Relaxed structures from a DFT study of these cases, among others:
- the reaction O(surface) + 2 HCl(g) → 2 Cl(surface) + H2O(g) on initially bare monoclinic HfO2(-111), after replacing 0.8 O per nm² by 2 Cl each
- the reaction O(surface) + Cl2(g) → 2 Cl(surface) + 1/2 O2(g) on initially bare monoclinic HfO2(-111), after replacing 0.8 O per nm² by 2 Cl each
- the reaction O(surface) + 2 HCl(g) → 2 Cl(surface) + H2O(g) on initially bare monoclinic HfO2(-111), after replacing 1.5 O per nm² by 2 Cl each
- the reaction O(surface) + Cl2(g) → 2 Cl(surface) + 1/2 O2(g) on initially bare monoclinic HfO2(-111), after replacing 1.5 O per nm² by 2 Cl each
- the removal of one surface atom as HfCl4(g) on initially bare monoclinic HfO2(-111), after replacing 1.5 O per nm² by 2 Cl each
- the reaction O(surface) + 2 HCl(g) → 2 Cl(surface) + H2O(g) on initially bare monoclinic HfO2(-111), after replacing 3.1 O per nm² by 2 Cl each
- the reaction O(surface) + Cl2(g) → 2 Cl(surface) + 1/2 O2(g) on initially bare monoclinic HfO2(-111), after replacing 3.1 O per nm² by 2 Cl each
- the removal of one surface atom as HfCl4(g) on initially bare monoclinic HfO2(-111), after replacing 3.1 O per nm² by 2 Cl each

They can include metastable forms and reference structures, such as a clean host or a free molecule. Learned potentials proposed many of the starting structures, and made any amorphous part.

The surface at one coverage (Cl2Hf36O71), relaxed in r2SCAN+rVV10 with the first 36 atoms held:
109
Lattice="11.8704 0 0 -4.9449 11.0328 0 0 0 28" pbc="T T F"
O 7.925 3.174 2
O 2.319 6.852 2
O -3.286 10.529 2
O 10.59 0.415 2.448
O 4.985 4.093 2.448
O -0.62 7.771 2.448
O 4.385 0.5 2.553
O -1.22 4.177 2.553
O 5.045 7.855 2.553
O 8.164 0.628 2.949
Hf 9.442 2.306 2.904
O 2.559 4.306 2.949
Hf 3.837 5.984 2.904
O -3.046 7.983 2.949
Hf -1.768 9.662 2.904
O 1.771 1.988 3.136
O 8.036 5.665 3.136
O 2.431 9.343 3.136
Hf 3.791 2.556 3.16
Hf -1.815 6.234 3.16
Hf 4.451 9.911 3.16
Hf 6.25 0.095 3.445
Hf 0.579 0.316 3.425
Hf 0.645 3.773 3.445
Hf 6.844 3.994 3.425
Hf 6.91 7.45 3.445
Hf 1.239 7.671 3.425
O 5.826 2.099 3.943
O 0.221 5.776 3.943
O 6.486 9.454 3.943
O -0.571 2.208 4.154
O 5.695 5.886 4.154
O 0.089 9.564 4.154
O 8.513 3.061 4.492
O 2.908 6.738 4.492
O -2.697 10.416 4.492
O 3.737 2.886 5.128
O -1.87 6.591 5.132
O 4.397 10.261 5.121
O 6.634 0.176 5.504
O 1.034 3.865 5.494
O 7.303 7.533 5.501
O 0.218 0.265 5.732
O 6.498 3.949 5.73
O 0.891 7.635 5.734
Hf 5.488 2.026 6.029
Hf -0.126 5.712 6.024
Hf 6.161 9.376 6.04
O 4.221 0.429 6.239
O -1.394 4.113 6.164
O 4.877 7.779 6.162
Hf -0.275 2.248 6.28
Hf 5.985 5.922 6.273
Hf 0.357 9.615 6.318
Hf 8.546 3.554 6.499
Hf 2.944 7.201 6.463
Hf -2.696 10.887 6.502
O 9.661 1.674 6.609
O 4.039 5.353 6.57
O -1.56 9.036 6.586
Hf 8.385 0.097 6.719
Hf 2.761 3.756 6.735
Hf -2.848 7.457 6.769
O 1.767 1.84 7.029
O 8.034 5.524 7.051
O 2.42 9.186 7.051
O 7.228 1.928 7.267
O 1.621 5.613 7.268
O -3.979 9.283 7.279
O 4.534 2.915 7.623
O -1.09 6.561 7.635
O 5.105 10.166 7.615
O -0.217 2.84 8.259
O 6.016 6.421 8.28
O 0.443 10.065 8.397
O 8.829 3.574 8.613
O 3.249 7.272 8.582
O -2.341 10.941 8.619
O 2.434 3.7 8.813
O 3.085 11.028 8.821
O -3.197 7.379 8.858
O 0.14 0.172 9.229
Hf 2.195 9.054 9.189
Hf 7.602 1.999 9.32
Hf 7.706 5.473 9.343
Hf 2.023 5.684 9.32
Hf 1.385 1.796 9.353
Hf -3.576 9.395 9.442
Hf 4.491 3.262 9.583
O 6.506 3.789 9.645
Hf -1.1 6.904 9.594
O 0.944 7.496 9.629
Hf 5.139 10.613 9.568
O 5.691 1.436 9.806
Hf -1.191 3.499 9.856
O 0.143 5.16 9.877
Hf 5.12 7.17 9.882
O 6.374 8.886 9.884
Hf -0.695 10.893 9.876
O -1.525 8.874 9.999
O 9.478 1.603 10.187
O 3.298 1.767 10.246
O 3.893 5.311 10.197
O -2.314 5.361 10.308
O 3.938 9.026 10.284
O 0.286 2.565 10.767
O 6.623 6.294 10.773
Cl 1.119 9.972 11.436
Cl -3.052 10.6 11.624

The surface at one coverage (Cl4Hf36O70), relaxed in r2SCAN+rVV10 with the first 36 atoms held:
110
Lattice="11.8704 0 0 -4.9449 11.0328 0 0 0 28" pbc="T T F"
O 7.925 3.174 2
O 2.319 6.852 2
O -3.286 10.529 2
O 10.59 0.415 2.448
O 4.985 4.093 2.448
O -0.62 7.771 2.448
O 4.385 0.5 2.553
O -1.22 4.177 2.553
O 5.045 7.855 2.553
O 8.164 0.628 2.949
Hf 9.442 2.306 2.904
O 2.559 4.306 2.949
Hf 3.837 5.984 2.904
O -3.046 7.983 2.949
Hf -1.768 9.662 2.904
O 1.771 1.988 3.136
O 8.036 5.665 3.136
O 2.431 9.343 3.136
Hf 3.791 2.556 3.16
Hf -1.815 6.234 3.16
Hf 4.451 9.911 3.16
Hf 6.25 0.095 3.445
Hf 0.579 0.316 3.425
Hf 0.645 3.773 3.445
Hf 6.844 3.994 3.425
Hf 6.91 7.45 3.445
Hf 1.239 7.671 3.425
O 5.826 2.099 3.943
O 0.221 5.776 3.943
O 6.486 9.454 3.943
O -0.571 2.208 4.154
O 5.695 5.886 4.154
O 0.089 9.564 4.154
O 8.513 3.061 4.492
O 2.908 6.738 4.492
O -2.697 10.416 4.492
O 3.735 2.892 5.118
O -1.872 6.58 5.128
O 4.395 10.273 5.125
O 6.639 0.171 5.505
O 1.029 3.856 5.498
O 7.304 7.54 5.497
O 0.225 0.278 5.733
O 6.487 3.946 5.731
O 0.898 7.643 5.731
Hf 5.504 2.02 6.037
Hf -0.126 5.713 6.018
Hf 6.155 9.385 6.032
O 4.876 7.785 6.142
O 4.221 0.419 6.21
O -1.387 4.108 6.216
Hf -0.297 2.264 6.312
Hf 5.997 5.929 6.279
Hf 0.363 9.618 6.317
Hf 8.518 3.54 6.503
Hf 2.948 7.216 6.463
Hf -2.686 10.862 6.471
O 9.661 1.68 6.596
O 4.054 5.356 6.594
O -1.56 9.036 6.575
Hf 8.373 0.117 6.749
Hf 2.777 3.778 6.705
Hf -2.856 7.454 6.767
O 1.76 1.83 7.047
O 8.039 5.521 7.036
O 2.429 9.193 7.06
O 7.237 1.929 7.272
O 1.626 5.623 7.254
O -3.973 9.296 7.279
O 4.459 2.84 7.591
O -1.076 6.586 7.607
O 5.121 10.184 7.612
O 6.051 6.519 8.258
O -0.205 2.78 8.374
O 0.456 10.091 8.395
O 8.871 3.581 8.611
O 3.253 7.273 8.577
O -2.32 10.965 8.597
O 2.429 3.694 8.789
O -3.199 7.381 8.842
O 8.012 0.008 8.855
Hf 1.502 1.721 9.178
O 6.427 3.839 9.225
Hf 2.211 9.063 9.195
O 0.216 0.164 9.299
Hf 7.681 5.473 9.349
Hf 2.016 5.673 9.309
Hf 7.623 2.028 9.44
Hf -3.547 9.379 9.449
Hf 4.497 3.287 9.535
Hf -1.067 6.918 9.555
O 0.966 7.484 9.642
Hf 5.176 10.595 9.556
O 0.136 5.11 9.835
O 5.7 1.486 9.86
Hf -1.352 3.542 9.869
Hf 5.117 7.182 9.867
O -1.489 8.882 9.924
O 6.419 8.866 9.92
Hf -0.663 10.906 9.893
O 9.685 1.522 9.976
O 3.293 1.754 10.206
O 3.892 5.3 10.164
O -2.286 5.426 10.234
O 3.955 9.019 10.278
O 6.578 6.238 10.769
Cl 0.426 2.563 11.409
Cl 1.131 9.968 11.437
Cl 8.146 3.223 11.623
Cl -2.895 10.507 11.657

The surface at one coverage (Cl8Hf36O68), relaxed in r2SCAN+rVV10 with the first 36 atoms held:
112
Lattice="11.8704 0 0 -4.9449 11.0328 0 0 0 28" pbc="T T F"
O 7.925 3.174 2
O 2.319 6.852 2
O -3.286 10.529 2
O 10.59 0.415 2.448
O 4.985 4.093 2.448
O -0.62 7.771 2.448
O 4.385 0.5 2.553
O -1.22 4.177 2.553
O 5.045 7.855 2.553
O 8.164 0.628 2.949
Hf 9.442 2.306 2.904
O 2.559 4.306 2.949
Hf 3.837 5.984 2.904
O -3.046 7.983 2.949
Hf -1.768 9.662 2.904
O 1.771 1.988 3.136
O 8.036 5.665 3.136
O 2.431 9.343 3.136
Hf 3.791 2.556 3.16
Hf -1.815 6.234 3.16
Hf 4.451 9.911 3.16
Hf 6.25 0.095 3.445
Hf 0.579 0.316 3.425
Hf 0.645 3.773 3.445
Hf 6.844 3.994 3.425
Hf 6.91 7.45 3.445
Hf 1.239 7.671 3.425
O 5.826 2.099 3.943
O 0.221 5.776 3.943
O 6.486 9.454 3.943
O -0.571 2.208 4.154
O 5.695 5.886 4.154
O 0.089 9.564 4.154
O 8.513 3.061 4.492
O 2.908 6.738 4.492
O -2.697 10.416 4.492
O 3.714 2.906 5.11
O -1.879 6.572 5.135
O 4.402 10.25 5.124
O 6.635 0.155 5.498
O 1.014 3.854 5.501
O 7.318 7.518 5.516
O 0.231 0.269 5.727
O 6.502 3.963 5.727
O 0.901 7.646 5.738
Hf 5.47 2.037 6.037
Hf 6.176 9.357 6.022
Hf -0.138 5.727 6.07
O 4.215 0.428 6.22
O 4.888 7.777 6.178
Hf -0.28 2.255 6.281
O -1.383 4.087 6.265
Hf 5.982 5.935 6.309
Hf 0.375 9.617 6.305
O 9.674 1.655 6.549
Hf 8.532 3.477 6.489
Hf 2.932 7.201 6.457
O -1.563 9.049 6.548
Hf -2.686 10.871 6.457
O 4.051 5.378 6.553
Hf 8.38 0.11 6.73
Hf 2.758 3.814 6.726
Hf -2.791 7.457 6.797
O 1.748 1.845 7.045
O 8.067 5.475 7.075
O 2.469 9.203 7.066
O 7.238 1.916 7.207
O 1.643 5.63 7.266
O -3.968 9.296 7.296
O 4.425 2.917 7.549
O -1.13 6.543 7.636
O 5.159 10.176 7.595
O 0.467 10.025 8.339
O -0.258 2.667 8.387
O 6.053 6.483 8.354
O 3.271 7.274 8.578
O -2.394 10.998 8.575
O 8.889 3.399 8.68
O 2.374 3.685 8.835
O 8.155 0.124 8.858
O -3.232 7.349 8.901
O 6.448 3.846 9.065
Hf 7.76 5.388 9.141
Hf 1.521 1.722 9.182
Hf 2.135 9.052 9.17
O 5.554 1.335 9.266
O 0.177 0.176 9.436
Hf 7.379 2.008 9.405
Hf 2.058 5.713 9.424
O 0.894 7.504 9.373
Hf -3.569 9.368 9.437
Hf 4.488 3.246 9.537
Hf 5.213 10.471 9.53
O 0.131 5.128 9.726
O -1.521 8.95 9.709
Hf -1.193 3.669 9.826
Hf -1.099 6.973 9.762
Hf -0.715 10.885 9.822
O 4.103 5.202 9.851
Hf 4.916 7.176 9.89
O 6.366 8.789 9.86
O 3.293 1.721 10.24
O -2.364 5.291 10.181
O 3.943 9.047 10.203
Cl 9.445 1.556 11.055
Cl 1.136 10.076 11.338
Cl 0.539 2.704 11.397
Cl 6.707 6.176 11.376
Cl 2.765 6.773 11.648
Cl -2.864 10.405 11.646
Cl 6.294 2.709 11.653
Cl -0.88 7.086 12.145

The surface at one coverage (Cl14Hf36O65), relaxed in r2SCAN+rVV10 with the first 36 atoms held:
115
Lattice="11.8704 0 0 -4.9449 11.0328 0 0 0 28" pbc="T T F"
O 7.925 3.174 2
O 2.319 6.852 2
O -3.286 10.529 2
O 10.59 0.415 2.448
O 4.985 4.093 2.448
O -0.62 7.771 2.448
O 4.385 0.5 2.553
O -1.22 4.177 2.553
O 5.045 7.855 2.553
O 8.164 0.628 2.949
Hf 9.442 2.306 2.904
O 2.559 4.306 2.949
Hf 3.837 5.984 2.904
O -3.046 7.983 2.949
Hf -1.768 9.662 2.904
O 1.771 1.988 3.136
O 8.036 5.665 3.136
O 2.431 9.343 3.136
Hf 3.791 2.556 3.16
Hf -1.815 6.234 3.16
Hf 4.451 9.911 3.16
Hf 6.25 0.095 3.445
Hf 0.579 0.316 3.425
Hf 0.645 3.773 3.445
Hf 6.844 3.994 3.425
Hf 6.91 7.45 3.445
Hf 1.239 7.671 3.425
O 5.826 2.099 3.943
O 0.221 5.776 3.943
O 6.486 9.454 3.943
O -0.571 2.208 4.154
O 5.695 5.886 4.154
O 0.089 9.564 4.154
O 8.513 3.061 4.492
O 2.908 6.738 4.492
O -2.697 10.416 4.492
O 3.701 2.877 5.143
O -1.849 6.61 5.138
O 4.4 10.264 5.102
O 6.615 0.182 5.492
O 1.046 3.842 5.515
O 7.303 7.518 5.489
O 0.238 0.283 5.707
O 6.494 3.961 5.736
O 0.891 7.628 5.756
Hf 5.454 2.04 6.049
Hf 6.173 9.365 6.021
O -1.392 4.114 6.12
Hf -0.11 5.707 6.063
Hf -0.29 2.247 6.213
O 4.884 7.783 6.212
O 4.205 0.42 6.266
Hf 5.971 5.937 6.283
Hf 0.382 9.627 6.321
Hf 8.534 3.559 6.479
O 4.029 5.359 6.529
Hf 2.921 7.19 6.457
Hf -2.688 10.843 6.516
O 9.66 1.716 6.568
O -1.53 9.024 6.614
Hf 8.383 0.132 6.69
Hf 2.792 3.77 6.813
Hf -2.83 7.457 6.761
O 8.049 5.554 7.008
O 2.458 9.218 7.007
O 1.691 1.818 7.132
O 7.206 1.921 7.242
O -3.961 9.264 7.227
O 1.642 5.592 7.316
O 5.171 10.287 7.524
O 4.51 2.908 7.644
O -1.114 6.487 7.687
O 6.061 6.311 8.337
O 0.495 10.089 8.385
O 3.275 7.324 8.546
O 8.634 3.648 8.557
Cl -0.49 3.032 8.683
O -2.371 10.846 8.679
O 8.144 0.084 8.782
O 2.37 3.677 8.928
O -3.151 7.325 8.893
Hf 2.191 9.083 9.146
Hf 7.681 5.373 9.154
Hf 1.545 1.665 9.296
Hf 7.548 2.049 9.322
O 0.897 7.481 9.276
O 0.21 0.132 9.435
Hf 2.189 5.709 9.434
O 6.296 8.736 9.44
Hf -3.606 9.31 9.533
Hf 5.213 10.511 9.487
Hf -1.047 7.05 9.628
Hf 4.516 3.254 9.726
O 6.498 3.814 9.75
O 4.135 5.255 9.673
O 5.745 1.413 9.788
Hf 4.932 7.242 9.863
Hf -0.593 10.886 9.97
O 3.345 1.622 10.087
O -1.494 8.908 10.079
O 3.986 9.102 10.177
Cl 9.33 1.467 11.02
Cl 0.362 5.289 10.998
Cl 9.374 5.423 11
Cl 1.336 9.861 11.33
Cl 6.504 6.321 11.444
Cl 3.022 6.875 11.608
Cl 0.926 2.14 11.668
Cl -3.962 9.419 11.87
Cl 4.338 3.482 12.222
Cl 3.733 0.082 12.477
Hf 2.671 2.088 13.751
Cl 1.714 4.147 14.293
Cl 1.146 0.649 14.741
Cl 4.363 1.987 15.323

The surface at one coverage (Cl18Hf36O63), relaxed in r2SCAN+rVV10 with the first 36 atoms held:
117
Lattice="11.8704 0 0 -4.9449 11.0328 0 0 0 28" pbc="T T F"
O 7.925 3.174 2
O 2.319 6.852 2
O -3.286 10.529 2
O 10.59 0.415 2.448
O 4.985 4.093 2.448
O -0.62 7.771 2.448
O 4.385 0.5 2.553
O -1.22 4.177 2.553
O 5.045 7.855 2.553
O 8.164 0.628 2.949
Hf 9.442 2.306 2.904
O 2.559 4.306 2.949
Hf 3.837 5.984 2.904
O -3.046 7.983 2.949
Hf -1.768 9.662 2.904
O 1.771 1.988 3.136
O 8.036 5.665 3.136
O 2.431 9.343 3.136
Hf 3.791 2.556 3.16
Hf -1.815 6.234 3.16
Hf 4.451 9.911 3.16
Hf 6.25 0.095 3.445
Hf 0.579 0.316 3.425
Hf 0.645 3.773 3.445
Hf 6.844 3.994 3.425
Hf 6.91 7.45 3.445
Hf 1.239 7.671 3.425
O 5.826 2.099 3.943
O 0.221 5.776 3.943
O 6.486 9.454 3.943
O -0.571 2.208 4.154
O 5.695 5.886 4.154
O 0.089 9.564 4.154
O 8.513 3.061 4.492
O 2.908 6.738 4.492
O -2.697 10.416 4.492
O 3.713 2.883 5.147
O -1.873 6.598 5.085
O 4.394 10.258 5.121
O 6.634 0.173 5.496
O 1.07 3.798 5.516
O 7.262 7.541 5.511
O 0.237 0.293 5.691
O 6.485 3.966 5.739
O 0.916 7.636 5.765
Hf 5.48 2.055 6.048
Hf 6.144 9.375 6.032
O -1.384 4.067 6.091
Hf -0.151 5.71 6.086
O 4.223 0.442 6.242
Hf -0.287 2.25 6.217
Hf 5.996 5.954 6.316
O 4.851 7.793 6.293
Hf 0.378 9.621 6.282
Hf 8.541 3.577 6.472
Hf 2.91 7.161 6.479
Hf -2.667 10.874 6.468
O 9.671 1.713 6.607
O 4.018 5.361 6.564
O -1.53 9.069 6.589
Hf 8.406 0.137 6.722
Hf 2.796 3.754 6.793
Hf -2.727 7.405 6.791
O 8.034 5.548 7.004
O 2.441 9.22 7.073
O 1.694 1.799 7.171
O 7.215 1.921 7.245
O -3.96 9.345 7.209
O 1.621 5.55 7.361
O -1.179 6.445 7.528
O 5.156 10.287 7.592
O 4.513 2.897 7.669
O 6.031 6.31 8.371
O 0.449 10.125 8.382
O 8.666 3.641 8.533
O 3.072 7.3 8.656
O -2.305 10.838 8.665
O 8.099 0.103 8.842
Cl -0.419 3.093 8.758
O -3.298 7.408 8.824
O 2.419 3.613 8.93
Hf 7.853 5.435 9.214
Hf 2.192 9.172 9.155
Hf 1.558 1.63 9.317
Hf 7.553 2.151 9.311
Hf -3.746 9.282 9.264
O 0.188 0.141 9.362
Hf 2.097 5.579 9.454
O 6.243 8.776 9.475
Hf 5.162 10.576 9.62
Hf 4.514 3.292 9.749
O 6.495 3.872 9.723
Cl 0.403 7.438 9.741
O 5.709 1.487 9.765
O 4.039 5.288 9.78
Hf 4.926 7.215 9.838
Hf -0.55 11 9.875
O 3.929 9.092 10.144
O 3.322 1.635 10.258
Cl -2.306 5.273 10.874
Cl 9.27 1.6 11.024
Cl -2.175 9.39 11.234
Cl 6.64 6.434 11.391
Cl 1.196 10.075 11.402
Cl 1.103 4.752 11.544
Cl 0.848 1.66 11.822
Cl 3.274 7.1 11.865
Cl 6.039 9.988 12.143
Cl 4.368 3.642 12.286
Hf -3.867 10.78 13.543
Hf 2.757 5.263 13.658
Cl 3.318 0.377 13.81
Cl -3.664 8.588 14.267
Cl 1.153 6.789 14.367
Cl 1.979 3.449 14.848
Cl 4.594 5.945 14.873
Cl -0.085 0.721 15.247
